Pb2BiTaO6 (Amm2) was studied in PBEsol, where its reciprocal of the direction-averaged inverse hole effective mass equals 0.593 m₀.